Simulation summary

r²SCAN run on amorphous In-Ga-Zn oxide (In:Ga:Zn = 3:1:1), O atom (bonded to 1 In, 1 Ga and 1 Zn; 2.79 Å from the defect) at an O vacancy (charge 0; the missing O was bonded to 2 In and 2 Zn; nearest metals In at 1.6 Å, In at 1.8 Å, Zn at 2.3 Å, Zn at 2.5 Å and Zn at 3.2 Å) (remark: not checked against measurements; a learned potential made the glass; includes a lasting rearrangement of the glass; with the core hole its sign may differ) finished: initial-state O 1s core-level binding energy shift relative to the O average in the defect-free film = 0.20 eV, initial-state ΔBE(O 1s) vs. the same atom without the defect = 0.18 eV
CCSD(T)//ωB97X-D3(BJ) run on gas-phase proton-transfer reaction ZrCl3I + HI → ZrCl2I2 + HCl (remark: the same calculation in ωB97M-V missed its lab check on activation energies; its basis overbinds saddles with such heavy atoms, so the barrier is probably too low) finished: enthalpy barrier at 298 K with respect to the free reactants on the singlet potential energy surface = 31.6 kJ mol⁻¹
HSE06 (partly with r2SCAN force constants) + T-matrix and Boltzmann transport run on corundum-type Ga2O3, manganese substituting for gallium, q = +1, S = 3/2, n_def = 1×10²⁰ cm⁻³, without phonon–carrier scattering, orientational average (remark: the same calculation in r2SCAN missed its lab check on dopants that give free carriers; the defect's scattering is probably a little low; leaves out scattering by the defect's spin or reorientation) finished: suppression of the phonon thermal conductivity at 300 K = 3.6 %, defect contribution to the thermal resistivity at 300 K = 2.6 m K/kW
r2SCAN on r2SCAN+rVV10 geometries run on bare Ir(111), C atom (in C8H20N2Si; bonded to 3 H and C; one of 6 alike) of reacted SiH2(NHtBu)2 (split into C8H20N2Si (on Ir) and 2 × H (on Ir)), coverage 0.63 per nm² (remark: other products may be lower; the hole is probably overscreened in this small cell; a charge-transfer final state, so the main line may lie higher) finished: Bader charge on core-ionised C, counting the hole's positive charge = -1.09 e, screening electrons gained by the adsorbate with the core hole (Bader count, which overstates charge transfer) = 0.44
PBE0-D3(BJ) on r2SCAN+rVV10 geometries run on a-ZnSnO3, reaction Zn-O + H2 → Zn-H + H-O of one molecule with one Zn-O bond, lowest value found among bonds of this type (remark: barely checked against measurements; a learned potential made the glass; probably about 0.2 eV too low, to judge by coupled cluster on molecules; the search is unsure in glasses with a metal; reducing the cations instead may be far more favourable; the molecule may have easier ways to react; includes a lasting rearrangement of the glass) finished: reaction barrier measured from the free molecule and the empty glass = 0.74 eV
r²SCAN run on Ge [Fd-3m], ordered alloy with Be on 1 of 16 Ge sites, neutral Ge15Be cell of symmetry F-43m, in shear on (111) along [11-2], other stresses relaxed finished: elastic strain energy per atom at a shear strain of 1.4% = 0.5 meV atom⁻¹, elastic strain energy per atom at a shear strain of 3.5% = 3.0 meV atom⁻¹, elastic strain energy per atom at a shear strain of 7% = 11.0 meV atom⁻¹, elastic strain energy per atom at a shear strain of 10.5% = 23.8 meV atom⁻¹, elastic strain energy per atom at a shear strain of 14% = 41.2 meV atom⁻¹, elastic strain energy per atom at a shear strain of 17.5% = 63.1 meV atom⁻¹
r2SCAN ΔSCF on HSE06 geometries run on (001) silicon with a nitrided SiO2 dielectric, O atom (bonded to 2 Si at 1.62 to 1.64 Å with an angle of 129°; 2.8 Å from the defect's centre; 4.9 Å into the amorphous SiO2 from the interface) at a Si dangling bond (backed by three O) with added OH (charge 0; 5.4 Å into the amorphous SiO2 from the interface) in a stack (remark: atoms' shifts narrowly missed their lab check; one small model of the interface) finished: ΔEB(O 1s) relative to the same atom in the defect-free system = 0.35 eV
r²SCAN run on rutile SnO2, hydrogen interstitial defect adjacent to zinc substituting for tin, charge -1, C1 symmetry, local vibrational mode: the 2nd highest of 2, a bend or wag of H across its bond to O finished: harmonic frequency = 1117 cm-1, wavenumber ν̃ in the harmonic approximation for ²H on the defect's H site = 832 cm-1, harmonic LVM frequency with one ¹⁶O located 0.98 Å from the defect H replaced by ¹⁸O = 1114 cm-1
RPBE ΔSCF on r2SCAN+rVV10 geometries run on Ru(0001) (clean surface), C atom (in C7H9Ru; bonded to H, 2 C and Ru; one of 4 alike) of the adsorbed product of the step Ru(EtCp)2 → Ru(EtCp)* + EtCp*, adsorbed at an areal density of 0.99/nm² (remark: not checked against measurements; the product may have lower forms) finished: core-level C 1s binding-energy shift (relative to C bonded to H, 2 C and Ru in gaseous Ru(EtCp)2, the lower in binding energy of 2 such, after adding the adsorbate-free surface's work function) = -0.46 eV
r2SCAN on HSE06 geometries run on InGaZnO4 [P2/m], gallium monovacancy adjacent to tungsten substituting for indium, Ga and Zn ordered in rows, charge -1, spin 1/2, on the In site with 6 O at a mean 2.19 Å, about C1 symmetry, nucleus: Zn with 4 O at 1.96 to 2.01 Å, 3.62 Å from the atom with the most spin (remark: sensitive to the k-mesh) finished: ⁶⁷Zn quadrupolar coupling constant CQ = 6.65 MHz, local spin population from Voronoi analysis = 0.002 electrons
LAK ΔSCF on r2SCAN geometries run on amorphous SiO2 sandwiched between W(110) electrodes with 1.8 additional O atoms/nm², added O atom (bonded to 6 W at 1.96 to 2.68 Å; 3.6 Å into the electrode from the electrode's outer plane) at interstitial O (3.6 Å into the electrode from the electrode's outer plane) in a stack (remark: atoms' shifts narrowly missed their lab check; one small model of the interface; the stack has a lower, rebuilt form) finished: O 1s CEBE (zero at EF, scale calibrated to one measured line) = 531.85 eV
r²SCAN run on ZrAl3 [I4/mmm], D0_23, relaxed tension along [001] (remark: past the first instability in r2SCAN) finished: minimum phonon frequency over q-points commensurate with a small supercell at a tensile strain of 15% (excluding acoustic modes at Γ, imaginary given as negative) = -0.75 THz
HSE06 on r2SCAN+rVV10 geometries run on γ-InSe (R3m) doped with Cl on 6.25% of the Se sites (1.1×10²¹ cm⁻³), bulk layered crystal, neutral dopants (q = 0) in a periodic array, site coordinated by 3 In in the higher-z half of its layer, cell vectors fixed at the undoped r2SCAN+rVV10 lattice, no spin-orbit interaction (remark: this method missed its lab check) finished: computed host band gap change from the same number of free electrons alone (jellium countercharge, no dopant atoms) = -0.038 eV
r2SCAN+rVV10 run on Mg_6 on single-layer MoSe2, energetically best arrangement flat on the substrate finished: r_min(Mg-Mg) within the cluster = 3.07 Å, shortest adsorbate–Se(surface) distance = 2.83 Å, Bader net charge on the supported cluster (positive = electron-deficient) = 3.62 e, ms of the cluster (Hirshfeld, net) = 0.0 Bohr magnetons, adhesion energy from a single-point free-cluster reference at the supported geometry (positive if bound) = 3.34 eV
ωB97M-V/SMD//B3LYP-D4 run on intermediate in the aqueous oxidation of the Si-H bond of Si(OH)3-H by H2O2 with F⁻, 3 further explicit waters, etchant at 1 mol/L, its parts already together, multistep oxidation; at this point: adduct finished: Wiberg bond index (WBI) for the Si-H bond to the departing group = 0.79, IAO charge on the central Si atom = 1.62 e, partial charge on the leaving hydrogen from intrinsic atomic orbital analysis = -0.25 e
r²SCAN run on GaAl7N8 [Cm], platinum interstitial defect, ordered phase of the alloy (remark: the spin is unsure; a lower state may be missing) finished: number of unpaired electrons in the -2 charge state = 0.0, Pt local moment for q = +3 (PAW sphere) = 0.39 Bohr magnetons, Pt local moment for q = +1 (PAW sphere) = 0.46 Bohr magnetons, Pt local moment for q = -1 (PAW sphere) = 0.01 Bohr magnetons
r2SCAN on r2SCAN+rVV10 geometries run on Ta(110) (clean surface), surface Ta atom (bonded to H and 10 Ta; level with the adsorbate-free surface's top heavy atom; one of 2 alike) beside reacted SiH(NMe2)3 (split into C6H18N3Si (on Ta) and H (on Ta)), adsorbed at an areal density of 0.81/nm² (remark: other products may be lower) finished: Bader charge on Ta in the ground state = 0.07 e, Bader charge on core-ionised Ta, counting the hole's positive charge = -0.63 e
r²SCAN run on Si-for-Ir substitution at the CSL interface of IrAl(110) and WC-type TaN(0001) (Ta-terminated), A = 1.14 nm² per solute, coincidence lattice of 9:16 surface meshes, azimuthal rotation 5.9°, TaN strained by -0.4% and -4.2% (remark: this method missed its lab check; an idealized interface, with no sites tried inside the TaN; the host has moments that may be an artifact; the conductor would break within itself first) finished: solute-induced change in the work of separation per solute atom in the Rice-Wang model, solute on the IrAl side after fracture (negative = embrittling) = -0.61 eV, change in Griffith work of interfacial separation due to the solute, per unit area, solute on the IrAl free surface after cleavage = -0.09 J/m^2
PBEsol run on (Ga, Gd)-codoped w-AlN with Ga on 16.7% and Gd on 16.7% of cation sites, cell relaxed to zero stress, single Al32Ga8Gd8N48 SQS, all units switched together via the layered hexagonal phase (remark: not checked against measurements) finished: activation barrier for ferroelectric switching = 245.9 meV per formula unit, energy of the switched state relative to the initial state, with the dopant sites unchanged = 1.7 meV per formula unit
r²SCAN run on HfZrO4 [Pc], tantalum substituting for hafnium adjacent to carbon substituting for oxygen, polar orthorhombic, layer-by-layer Hf/Zr ordering on (001), defect charge +3, O site (nearest neighbors: 2 Hf at 2.04–2.13 Å, 1 Zr at 2.17 Å) finished: O Bader charge (one atom, 3.0 Å from the defect center) = -1.32 e, O Bader charge (one atom, 3.1 Å from the defect center) = -1.31 e, mean Bader charge on 3 O atoms at 3.2 Å from the defect centre = -1.31 e, Zr Bader charge (one atom, 3.2 Å from the defect center) = 2.69 e, O Bader charge (one atom, 3.4 Å from the defect center) = -1.34 e, mean Bader charge on 2 O atoms at 3.5 Å from the defect centre = -1.33 e
optB88-vdW//rev-vdW-DF2 run on decomposition of adsorbed MoO(acac) to adsorbed Mo(acac) and an adsorbed O atom on Mo(321), acac: acetylacetonate (remark: the same calculation in rev-vdW-DF2 missed its lab check) finished: intrinsic activation energy of the surface step, from the adsorbed reactant = 0.88 eV
rev-vdW-DF2 run on H2* splitting into 2 H* on Rh(111) precovered with 2.5 Me-amd per nm², 1.57 nm² cell, Me-amd: N,N'-dimethylacetamidinate (remark: this method missed its lab check on clean surfaces' barriers; it may split as it lands) finished: intrinsic activation energy of the surface step, from the adsorbed reactant = 0.01 eV
HSE06 (relaxed in HSE06) run on interstitial H in amorphous In-Mg oxide (In:Mg = 5:1), 145-atom sample no. 2 (remark: a learned potential made the glass; the activation energy is too high, to judge by measurements on In-Ga-Zn oxides) finished: minimax barrier for long-range diffusion starting at the lowest-energy site, charge state +1 = 1.51 eV
ωB97X-D3(BJ) run on gaseous Ge(hmds)2, name: bis(bis(trimethylsilyl)amido)germanium finished: Ge–N interatomic distance (central atom to ligand) = 1.864 Å, θ_N-Ge-N = 105 degrees